With r²SCAN+rVV10, we obtain for ThSnAs (space group P4/nmm) a net magnetic moment of 0.00 μB/atom.

Calculations on Rb2NaAs (space group Cmcm) with HSE06 hybrid DFT yield a net magnetic moment of 0.00 μB/atom.

Calculations on YNi (space group Cmcm, orthorhombic) with DFT (PBE) yield a net magnetic moment of 0.00 μB/atom.

Calculations on AcSiH (space group Cmcm, orthorhombic) with r2SCAN meta-GGA yield a net magnetic moment of 0.00 μB/atom.

Calculations on Mo<sub>2</sub>AlSi<sub>2</sub> (space group I4/mmm, tetragonal) with r2SCAN meta-GGA yield a net magnetic moment of 0.28 μB/atom.

With r2SCAN meta-GGA, we obtain for CaCN<sub>2</sub> (space group I4/mcm, tetragonal) a net magnetic moment of 0.00 μB/atom.

Calculations on ThPd<sub>5</sub> (space group P6/mmm, hexagonal) with r2SCAN meta-GGA yield a net magnetic moment of 0.00 μB/atom.

Calculations on Lu<sub>4</sub>B<sub>6</sub>O<sub>15</sub> (space group R3, rhombohedral) with r2SCAN meta-GGA yield a net magnetic moment of 0.00 μB/atom.

With r2SCAN meta-GGA, we obtain for Y2Th2SbAs3 (space group R-3m) a net magnetic moment of 0.00 μB/atom.

With r2SCAN meta-GGA, we obtain for Ni5Al3 (space group Cmmm) a net magnetic moment of 0.00 μB/atom.

Calculations on CaTiO3 (space group R-3) with HSE06 hybrid DFT yield a net magnetic moment of 0.00 μB/atom.

Calculations on ordered Na<sub>0.5</sub>Li<sub>0.5</sub>In (space group P4/mmm, tetragonal) with r²SCAN+rVV10 yield a net magnetic moment of 0.00 μB/atom.

With r2SCAN meta-GGA, we obtain for Li<sub>3</sub>H<sub>2</sub>F (space group Cmc2<sub>1</sub>, orthorhombic) a net magnetic moment of 0.00 μB/atom.

Calculations on Ra3Au (space group Immm) with r2SCAN meta-GGA yield a net magnetic moment of 0.00 μB/atom.

With rev-vdW-DF2, we obtain for NH4In2I3 (space group Amm2) a net magnetic moment of 0.00 μB/atom.

With r²SCAN+rVV10, we obtain for WSiSe4 (space group Pca21) a net magnetic moment of 0.00 μB/atom.

With r2SCAN meta-GGA, we obtain for Sr<sub>6</sub>GaGe (space group Amm2, orthorhombic) a net magnetic moment of 0.00 μB/atom.

With r2SCAN meta-GGA, we obtain for HoPd2Ge (space group Pnma) (remark: 4f moments left out) a net magnetic moment of 0.00 μB/atom.

Calculations on KCuHfS<sub>3</sub> (space group Cmcm, orthorhombic) with r2SCAN meta-GGA yield a net magnetic moment of 0.00 μB/atom.

Calculations on Cd<sub>2</sub>PI (space group Pmc2<sub>1</sub>, orthorhombic) with HSE06+D3 yield a net magnetic moment of 0.00 μB/atom.

Calculations on YAl<sub>2</sub>C<sub>2</sub> (space group P6<sub>3</sub>/mmc, hexagonal) with r2SCAN meta-GGA (remark: the magnetic order is undecided) yield a net magnetic moment of 0.07 μB/atom.

Calculations on YIr<sub>3</sub>Ga<sub>2</sub> (space group P6mm, hexagonal) with r2SCAN meta-GGA yield a net magnetic moment of 0.00 μB/atom.

With r²SCAN+rVV10, we obtain for CaLa<sub>3</sub>ON<sub>3</sub> (space group Pmm2, orthorhombic) a net magnetic moment of 0.00 μB/atom.

Calculations on Na<sub>3</sub>Mg (space group Pm-3m, cubic) with r2SCAN meta-GGA yield a net magnetic moment of 0.00 μB/atom.